optB88-vdW//r2SCAN+rVV10 run on a-Si₃N₄ with an areal density of 4.3 per nm² for NH₂ and 4.3 per nm² for NH, butylsilane adsorbed, 1.16 nm² cell (remark: not checked against measurements; one patch of a glass that a learned potential made; the slab has a lower form) finished: molecular adsorption energy (negative if bound) = -0.81 eV
HSE06 on r2SCAN+rVV10 geometries run on slab model of the orthorhombic Pca21 ZrO₂ (101) surface (free-standing, 6 cation layers), polar axis c, with 3 H2O taken up on each face and 1 × (H⁺ taken off on the positive face and H⁺ added on the negative face) per 37 Å² cell (remark: not checked against measurements; sensitive to the arrangement of H) finished: vacuum level offset ΔE_vac (positive polar face minus negative polar face) = 1.38 eV, change in ionization potential relative to the bare film (from the bulk VBM, averaged over both surfaces) = -0.44 eV